Simulation summary

Formula, Symmetry, Functional, Magnetization M [μB per atom]
PdPt2Ni, Pmmm, PBE, 0.41